Task: estimate the transition-state theory on r2SCAN+rVV10 result for the reaction C8H18O3P* → C8H17* + HO3P* at a full inhibitor layer of octylphosphonic acid (bound by OctPO3H2 → PC8H18O3* + ½ H2; 5.7 per nm²) on clean (0001) surface of ruthenium (1.57 nm² cell) (remark: this method missed its lab check on layers' densities and losses; a product that is written as adsorbed lies loose; faster ways of decomposing weren't searched; the product can fall back, so it assumes a further step that takes 1 s; the products may lie far above their lowest places; with estimated vibrations).
Answer: log10(net TOF / s⁻¹) at 150 °C, without competing reactions -22.9, log10(net TOF / s⁻¹) at 250 °C, without competing reactions -15.9, log10(net TOF / s⁻¹) at 350 °C, without competing reactions -12.0 and log10(net TOF / s⁻¹) at 450 °C, without competing reactions -10.3

Task: estimate the transition-state theory on optB88-vdW//r2SCAN+rVV10 result for the reaction [C6H6N]* + MoCl5 → Cl* + [C6H6N]MoCl4 at a full inhibitor layer of aniline (bound by aniline + OH* → C6H6N* + H2O; 4.6 per nm²) on hydroxylated monoclinic HfO2(-111), with 2.3 terminal OH and 2.3 bridging OH per nm² (1.31 nm² cell, gas at 10 Pa) (remark: not checked against measurements; a higher saddle may lie on the way; an unconfirmed saddle; with estimated vibrations).
Answer: log10(net TOF / s⁻¹) at 250 °C, without competing reactions -27.2, log10(net TOF / s⁻¹) at 400 °C, without competing reactions -21.3 and log10(net TOF / s⁻¹) at 550 °C, without competing reactions -17.5

Q: What does transition-state theory on optB88-vdW//r2SCAN+rVV10 give for the reaction Ru(chd)(CO)3 → Ru(CO)3* + chd* (Ru(chd)(CO)3 = tricarbonyl(1,3-cyclohexadiene)ruthenium) at a full inhibitor layer of acetylacetone (enol) (bound by Hacac → C5H7O2* + ½ H2; 2.7 per nm²) on clean (111) surface of copper (1.48 nm² cell, gas at 10 Pa) (remark: not checked against measurements; a by-product's leaving isn't counted; from a constrained structure, not a true saddle; the inhibitors move aside, over an unknown barrier; the product can fall back, so it assumes a further step that takes 1 s; with estimated vibrations)?
A: The log10(net TOF / s⁻¹) at 150 °C, without competing reactions is -5.0, the log10(net TOF / s⁻¹) at 250 °C, without competing reactions is -6.2 and the log10(net TOF / s⁻¹) at 350 °C, without competing reactions is -7.2.

Q: What does transition-state theory on optB88-vdW//r2SCAN+rVV10 give for the reaction [C4H9S]* + AlEt3 → Et* + [C4H9S]AlEt2 (AlEt3 = triethylaluminium) at a full inhibitor layer of butanethiol (bound by BuSH → C4H9S* + ½ H2; 6.1 per nm²) on bare W(110) (1.48 nm² cell, gas at 10 Pa) (remark: not checked against measurements; an inhibitor lifts off the surface, over an unknown barrier; from a constrained structure, not a true saddle; the final products' energy is unknown; with estimated vibrations)?
A: The log10(net TOF / s⁻¹) at 150 °C, without competing reactions is -48.6, the log10(net TOF / s⁻¹) at 250 °C, without competing reactions is -40.0 and the log10(net TOF / s⁻¹) at 350 °C, without competing reactions is -34.1.

Task: estimate the transition-state theory on rev-vdW-DF2//r2SCAN+rVV10 result for the reaction Ru(acac)2(CO)2 → Ru(acac)(CO)2* + acac* (Ru(acac)2(CO)2 = bis(acetylacetonato)dicarbonylruthenium) on clean TiN (100) facet (1.78 nm² cell, gas at 10 Pa) (remark: this method missed its lab check on sticking probabilities; from a constrained structure, not a true saddle; the adsorbed molecule has a nearly broken bond; with estimated vibrations).
Answer: log10(net TOF / s⁻¹) at 150 °C, without competing reactions -28.7, log10(net TOF / s⁻¹) at 250 °C, without competing reactions -21.1, log10(net TOF / s⁻¹) at 350 °C, without competing reactions -16.0 and log10(net TOF / s⁻¹) at 450 °C, without competing reactions -12.3

Task: estimate the transition-state theory on HSE06-D3(BJ)//r2SCAN+rVV10 result for the reaction O-[C3H9Si]* + Al(iBu)3 → O-Al(iBu)2* + [C3H9Si]iBu (Al(iBu)3 = triisobutylaluminium) at a full inhibitor layer of (dimethylamino)trimethylsilane (bound by SiMe3(NMe2) + H* → SiC3H9* + C2H7N; 2.8 per nm²) on amorphous SiO2 with 4.1 OH/nm² (1.45 nm² cell, gas at 10 Pa) (remark: not checked against measurements; from a constrained structure, not a true saddle; one patch of a glass that a learned potential made; the slab has a lower form; with estimated vibrations).
Answer: log10(net TOF / s⁻¹) at 150 °C, without competing reactions -24.0, log10(net TOF / s⁻¹) at 250 °C, without competing reactions -20.1 and log10(net TOF / s⁻¹) at 350 °C, without competing reactions -17.5